Simulation summary

[r2SCAN on HSE06 geometries] baddeleyite-type HfO2, complex formed by a Sn dopant on a Hf site and a Nb dopant on a Hf site, charge -2, spin 1/2, about C1 symmetry, nucleus: O with 1 Nb at 2.04 Å and 2 Hf at 2.07 to 2.13 Å, 2.04 Å from the atom with the most spin (remark: in a test radical the isotropic part was over 25% off the all-electron value): isotropic ¹⁷O hyperfine constant A_iso = -0.70 MHz, ¹⁷O dipolar hyperfine coupling T (A∥ = a_iso + 2T) = -3.76 MHz
[HSE06] corundum (Al2O3), Au dopant on an Al site, charge 0, spin 1, about C3 symmetry, nucleus: O with 4 Al at 1.85 to 1.97 Å, 4.75 Å from the atom with the most spin, mean of 3 alike: isotropic ¹⁷O hyperfine constant A_iso = -1.71 MHz, ¹⁷O dipolar hyperfine coupling T (A∥ = a_iso + 2T) = -0.85 MHz, quadrupolar coupling constant χ of oxygen-17 = 2.60 MHz, η_EFG = 0.47, N↑ − N↓ in the atom's Voronoi cell = 0.009 electrons, atomic p spin population ρp (PAW sphere) = 0.007 electrons